* Cu₂TiAs₂ (P-3m1): HSE12s N(E) within ~0.2 eV of EF 0.154 states/eV per atom
* Zr3NiO (Cmcm), +1% biaxial strain in the (001) plane: vdW-DF2 theoretical band gap 0.00 eV
* CaMgBiH (P4/nmm): LDA (VWN) (remark: doubtful: the gap is so narrow that the bands may be crossed or inverted) theoretical smallest direct gap 0.818 eV
* Hg₇Se₆Te (R3m), at 2 GPa: DFT-PBEsol (remark: without LO-TO splitting) top zone-centre optical mode 186 1/cm
* ZrPtSe₂Te₂ (Pm): BEEF-vdW N(E) within ~0.4 eV of EF 0.233 states/eV per atom
* TaMo₃CN₃ (P3m1): SevenNet-0 (machine-learned potential) elastic stiffness constant C11 270.4 GPa, elastic stiffness constant C12 205.0 GPa, elastic stiffness constant C13 228.7 GPa, elastic stiffness constant C33 438.2 GPa, elastic stiffness constant C44 -9.95 GPa
* AgAu₂PS₄ (I-42m): DFT-PBEsol (remark: doubtful: the gap is so narrow that the bands may be crossed or inverted) theoretical smallest direct gap 0.157 eV
* Zn₄LaCd (P4/mmm): DFT-HSE06 (remark: without LO-TO splitting) top zone-centre optical mode 143 1/cm
* Ni2AuCd (P4/mmm): rSCAN mean Fermi speed 3.110 10⁵ m/s
* Ti₂TaWC₄ (P2/m): PET-OMat-S (machine-learned potential) frequency of the lowest Γ-point optical mode (negative values denote imaginary frequencies) 90.35 1/cm
* NiAs-type PtSn, +1.5% biaxial strain in the (0001) plane: DFT-HSE06 N(E) within ~0.2 eV of EF 0.309 states/eV per atom, mean Fermi speed 12.46 10⁵ m/s, energy relative to the unstrained structure 7.644 meV atom⁻¹, mean in-plane stress σ∥ (positive = tensile) 4.112 GPa
* Zn₂TiSnO₆ (R3), on the lattice of Zn2HfSnO6: DFT-r2SCAN frequency of the lowest Γ-point optical mode (negative values denote imaginary frequencies) 79.55 1/cm
* FeNi2Ag (R-3m): DFT-PBEsol atomic volume 12.3 Å³ per atom
* Cd₈S₆SeTe (R3m): HSEsol theoretical smallest direct gap 0.400 eV
* RbCaAt3 (P63/mmc): DFT-PBEsol hole conductivity effective mass (directional harmonic mean) 0.766 m₀, elastic stiffness constant C11 22.28 GPa, elastic stiffness constant C12 8.79 GPa, elastic stiffness constant C13 4.69 GPa, elastic stiffness constant C33 19.39 GPa
* In2TeSe (R3m): mBEEF hole conductivity effective mass (directional harmonic mean) 0.193 m₀
* Sn₆STe₅ (P-3m1), -4.5% biaxial strain in the (10-10) plane: r2SCAN+SOC mean in-plane stress σ∥ (positive = tensile) -3.450 GPa
* Sr₂ZnO₃ (Immm): DFT (LDA) (remark: doubtful) hole conductivity effective mass (directional harmonic mean) 1.301 m₀
* Mg2ScPd2 (C2/m): PET-MAD-S 1.6 (machine-learned potential) formation energy -0.62 eV/atom
* MnSbO₂I (P2₁/m): DFT-HSE06 (remark: not the ground state; doubtful) average electron effective mass 0.86 m₀
* ScNbRu₄ (F-43m): DFT-PBEsol Poisson's ratio from the Hill-averaged bulk and shear moduli 0.365, speed of sound (longitudinal, polycrystalline) 5.917 km s⁻¹, transverse wave speed cT in a polycrystalline solid 2.725 km s⁻¹, elastic-constant Debye temperature TD 366.9 K
* B-V2O5 (C2/c), +4.5% biaxial strain in the (010) plane, other dimensions held: r2SCAN+D3(BJ)-ATM energy relative to the unstrained structure 40.18 meV atom⁻¹, mean in-plane stress σ∥ (positive = tensile) 12.53 GPa
* Ba2Zn4Bi3P (C222), -1.5% biaxial strain in the (001) plane: DFT-PBEsol (remark: doubtful) N(E) within ~0.2 eV of EF 0.247 states/eV per atom, energy relative to the unstrained structure 4.172 meV atom⁻¹
* TiAu₄Zn₃ (P4/mmm): optB86b-vdW atomic volume 16.1 Å³ per atom